{"compound": "monoclinic Sc3InN4", "space_group": "C2/m", "system": "C2/m atomic arrangement with 46% mixed pairs", "method": "SevenNet-0 (machine-learned potential)", "relative energy taking the C2/m atomic ordering with 42% unlike-species pairs as zero [meV/atom]": 5.377}